Q: What does r2SCAN with HSE06 band edges give for the Zn–Cd$_{2}$SeTe(110) interface (remark: this method failed a lab check: a barrier's change between two contacts on one III–V crystal; this method failed a lab check: a barrier's change between two nitrides or other such compounds on Si or Ge)?
A: The Φ$_{Bn}$ is 0.0782 eV and the Φ$_{Bp}$ is 1.02 eV.

Task: estimate the r2SCAN+rVV10 with HSE06 band edges result for Pm-3m TiRe(110) on Fd-3m La2Hf2O7(110) (remark: this method failed a lab check: a barrier's change between two metals on one substrate).
Answer: Φ$_{Bn}$ 1.98 eV and Φ$_{Bp}$ 3.92 eV

Q: What does r2SCAN+rVV10 with HSE06 band edges give for a Mo$_{3}$Te$_{4}$(11$\bar{2}$0) (R$\bar{3}$) contact to InI(010) (Cmcm) (remark: this method failed a lab check: a barrier's change between two metals on one substrate)?
A: The Φ$_{Bn}$ is 1.40 eV and the Φ$_{Bp}$ is 0.0130 eV.

Task: estimate the r2SCAN with HSE06 band edges result for the IrSi–SiGe(001) interface.
Answer: Φ$_{Bn}$ 0.754 eV and Φ$_{Bp}$ 0.280 eV

Q: What does r2SCAN+rVV10 with HSE06 band edges give for a Mg(0001) (P6$_{3}$/mmc) contact to Na$_{2}$Te(111) (Fm$\bar{3}$m) (remark: this method failed a lab check: a barrier's change between two metals on one substrate)?
A: The Φ$_{Bn}$ is 1.04 eV and the Φ$_{Bp}$ is 1.68 eV.

Task: estimate the r2SCAN with HSE06 band edges result for the Ag–ZnSe(110) interface (remark: this method failed a lab check: a barrier's change between two contacts on one III–V crystal; this method failed a lab check: a barrier's change between two nitrides or other such compounds on Si or Ge).
Answer: Φ$_{Bn}$ 1.09 eV and Φ$_{Bp}$ 1.20 eV
As measured, Ag on ZnSe has a Schottky barrier for electrons of 1.21 eV (300 K, n-type; average where reported values spread).

Task: estimate the r2SCAN+rVV10 with HSE06 band edges result for a TiC(100) (Fm$\bar{3}$m) contact to BeO$_{2}$H$_{2}$(011) (P2$_{1}$2$_{1}$2$_{1}$) (remark: this method failed a lab check: a barrier's change between two metals on one substrate).
Answer: Φ$_{Bn}$ 2.59 eV and Φ$_{Bp}$ 5.01 eV

Q: What does r2SCAN with HSE06 band edges give for the NiSi$_{2}$–AlGaSb$_{2}$(001) interface (remark: this method failed a lab check: a barrier's change between two contacts on one III–V crystal; this method failed a lab check: a barrier's change between two nitrides or other such compounds on Si or Ge)?
A: The Φ$_{Bn}$ is 0.523 eV and the Φ$_{Bp}$ is 0.325 eV.